PBE0-D3(BJ)//ωB97X-D3(BJ) run on the gas-phase dissociative electron attachment e⁻ + SiClBrI → SiBrI⁻ + Cl (remark: not checked against measurements) finished: thermodynamic energy threshold E_thr at 0 K = 1.34 eV
ωB97M-V//ωB97X-D3(BJ) run on O⁺ fragment ion production via e⁻ + CrO2 → CrO + O⁺ + 2e⁻ in the gas phase (remark: not checked against measurements) finished: thermodynamic energy threshold E_thr at 0 K = 18.84 eV
ωB97M-V//ωB97X-D3(BJ) run on reaction VO2Br(g) + e⁻ → VOBr⁺(g) + O(g) + 2e⁻ (remark: not checked against measurements; unsure, as CCSD(T) disagrees) finished: thermodynamic energy threshold E_thr at 0 K = 13.75 eV
B2GP-PLYP-D3(BJ)//ωB97X-D3(BJ) run on reaction TaO(NH2)(g) + e⁻ → Ta(NH2)⁺(g) + O(g) + 2e⁻ (remark: not checked against measurements; a ground state's spin is unsure) finished: thermodynamic energy threshold E_thr at 0 K = 15.03 eV
B2GP-PLYP-D3(BJ)//ωB97X-D3(BJ) run on gas-phase dissociative electron attachment e⁻ + SnMe2(NH2)2 → SnMe(NH2)2 + CH3⁻ (remark: not checked against measurements) finished: thermodynamic energy threshold E_thr at 0 K = 2.82 eV
PBE0-D3(BJ)//ωB97X-D3(BJ) run on gas-phase dissociative electron attachment e⁻ + Al(O)Me → AlO + CH3⁻ (remark: not checked against measurements) finished: thermodynamic energy threshold E_thr at 0 K = 3.08 eV
B2GP-PLYP-D3(BJ)//ωB97X-D3(BJ) run on the gas-phase dissociative ionization e⁻ + In(CF3) → In⁺ + CF3 + 2 e⁻ (remark: not checked against measurements) finished: thermodynamic energy threshold E_thr at 0 K = 8.16 eV
B2GP-PLYP-D3(BJ)//ωB97X-D3(BJ) run on gas-phase dissociative ionization e⁻ + CrCp → Cr + Cp⁺ + 2 e⁻ (remark: not checked against measurements) finished: thermodynamic energy threshold E_thr at 0 K = 10.70 eV
ωB97M-V//ωB97X-D3(BJ) run on gas-phase dissociative ionization e⁻ + InH(OiPr) → In(OiPr) + H⁺ + 2 e⁻ (remark: not checked against measurements) finished: thermodynamic energy threshold E_thr at 0 K = 14.36 eV
CCSD(T)//ωB97X-D3(BJ) run on gas-phase DEA reaction TaF(OH) + e⁻ → Ta(OH) + F⁻ (remark: not checked against measurements; a ground state's spin is unsure; spin-contaminated) finished: thermodynamic energy threshold E_thr at 0 K = 3.26 eV
ωB97M-V//ωB97X-D3(BJ) run on gas-phase DEA reaction InCl2(NSi2H6) + e⁻ → InCl(NSi2H6) + Cl⁻ (remark: not checked against measurements) finished: thermodynamic energy threshold E_thr at 0 K = 0.24 eV
ωB97M-V//ωB97X-D3(BJ) run on gas-phase dissociative ionization e⁻ + Ta(NtBu)Br3 → Ta(NtBu)Br2⁺ + Br + 2 e⁻ (remark: not checked against measurements) finished: thermodynamic energy threshold E_thr at 0 K = 11.76 eV
PBE0-D3(BJ)//ωB97X-D3(BJ) run on dissociative attachment of a free electron to RhH2Cl (gas phase, products RhHCl⁻ and H) (remark: not checked against measurements; a species has a lower, rearranged form) finished: thermodynamic energy threshold E_thr at 0 K = 0.43 eV
r2SCAN-D4//ωB97X-D3(BJ) run on gas-phase dissociative electron attachment e⁻ + Ni(EtCp)H → NiH + EtCp⁻ (remark: not checked against measurements) finished: thermodynamic energy threshold E_thr at 0 K = 1.47 eV
ωB97M-V//ωB97X-D3(BJ) run on the gas-phase dissociative electron attachment e⁻ + SnMe(OH) → Sn(OH)⁻ + CH3 (remark: not checked against measurements) finished: thermodynamic energy threshold E_thr at 0 K = 1.67 eV
CCSD(T)//ωB97X-D3(BJ) run on gas-phase dissociative ionization e⁻ + ZnEt(OSiH3) → Zn(OSiH3)⁺ + C2H5 + 2 e⁻ (remark: not checked against measurements) finished: thermodynamic energy threshold E_thr at 0 K = 11.83 eV
ωB97M-V//ωB97X-D3(BJ) run on gas-phase electron-impact dissociative ionization InO + e⁻ → O⁺ + In + 2e⁻ (remark: not checked against measurements; unsure, as CCSD(T) disagrees) finished: thermodynamic energy threshold E_thr at 0 K = 17.14 eV
B2GP-PLYP-D3(BJ)//ωB97X-D3(BJ) run on gas-phase dissociative ionization e⁻ + Si(OtBu) → Si + OtBu⁺ (rearranged) + 2 e⁻ (remark: not checked against measurements) finished: thermodynamic energy threshold E_thr at 0 K = 10.45 eV
r2SCAN-D4//ωB97X-D3(BJ) run on O⁻ formation from gaseous WOI2 by electron-induced ion-pair dissociation, leaving WI2⁺ (remark: not checked against measurements) finished: thermodynamic energy threshold E_thr at 0 K = 13.88 eV
r2SCAN-D4//ωB97X-D3(BJ) run on Cl⁺ fragment ion production via e⁻ + AlCl2(NCO) → AlCl(NCO) + Cl⁺ + 2e⁻ in the gas phase (remark: not checked against measurements) finished: thermodynamic energy threshold E_thr at 0 K = 17.96 eV
B2GP-PLYP-D3(BJ)//ωB97X-D3(BJ) run on gas-phase dissociative electron attachment e⁻ + MoCl4(NMe2) → MoCl4⁻ + NMe2 (remark: not checked against measurements; spin-contaminated) finished: thermodynamic energy threshold E_thr at 0 K = -0.79 eV
PBE0-D3(BJ)//ωB97X-D3(BJ) run on O⁻ formation from gaseous WOCl4 by electron-induced ion-pair dissociation, leaving WCl4⁺ (remark: not checked against measurements) finished: thermodynamic energy threshold E_thr at 0 K = 12.65 eV
ωB97M-V//ωB97X-D3(BJ) run on Cl⁺ fragment ion production via e⁻ + BHCl2 → BHCl + Cl⁺ + 2e⁻ in the gas phase (remark: not checked against measurements) finished: thermodynamic energy threshold E_thr at 0 K = 18.28 eV
CCSD(T)//ωB97X-D3(BJ) run on F⁻ formation from gaseous (CF3)2CO by electron-induced ion-pair dissociation, leaving CF3C(O)CF2⁺, parent molecule: hexafluoroacetone (remark: not checked against measurements) finished: thermodynamic energy threshold E_thr at 0 K = 10.95 eV